Calculated properties

Formula, Space group, Functional, Result
ordered Sn₀.₁₂₅Ge₀.₈₇₅, "P-43m, cubic", PBEsol, density 5.346 g/cm³; mean distance to the nearest neighbour 2.497 Å; lattice constant a 5.797 Å; mean distance from the Sn site to its 4 nearest neighbours 2.592 Å
Ti2SeS, Imm2, PBE, mean Fermi velocity 2.157 10⁵ m/s
SbVO3F, P21/c, PBE+U, lattice constant a 5.318 Å; lattice constant b 5.000 Å; lattice constant c 13.20 Å; β of the conventional cell 106.1 °
GaYN₂, "P-4m2, tetragonal", GW (G0W0@PBE), computed smallest direct gap 2.612 eV